Simulation summary

[HSE06 (partly with r2SCAN force constants) + T-matrix and Boltzmann transport] 4H-SiC, substitutional S on the C site, 4H, hexagonal carbon site, +2 charge state, electron-phonon scattering neglected, isotropic average (remark: the same calculation in r2SCAN missed its lab check on dopants that give free carriers; the defect's scattering is probably a little low): critical defect concentration for a 10% drop in κL at 300 K = 1.1e+19 cm^-3, critical defect concentration for a 50% drop in κL at 300 K = 2.6e+20 cm^-3
[PBEsol (partly with r2SCAN force constants) + T-matrix and Boltzmann transport] alpha-Ga₂O₃ [R-3c], substitutional H on the O site, +1 charge state, excluding phonon scattering by free carriers, isotropic average (remark: the same calculation in r2SCAN missed its lab check on dopants that give free carriers; the defect's scattering is probably a little low): critical defect concentration for a 10% drop in κL at 300 K = 1.7e+20 cm^-3
[PBEsol (partly with r2SCAN force constants) + T-matrix and Boltzmann transport] ZnInGaO4 [R3m], Si on Zn's site, ordered model, charge +2, no free-carrier scattering, averaged over directions (remark: the same calculation in r2SCAN missed its lab check on dopants that give free carriers; the defect's scattering is probably a little low; the real, disordered material conducts heat much less well): critical defect concentration for a 10% drop in κL at 300 K = 2.3e+19 cm^-3, critical defect concentration for a 50% drop in κL at 300 K = 5.3e+20 cm^-3
[r2SCAN + T-matrix and Boltzmann transport] zinc-blende InP [F-43m], Hf on In's site, charge +1, no free-carrier scattering (remark: this method missed its lab check on dopants that give free carriers; the defect's scattering is probably a little low): critical defect concentration for a 10% drop in κL at 300 K = 6.1e+18 cm^-3, critical defect concentration for a 50% drop in κL at 300 K = 9.2e+19 cm^-3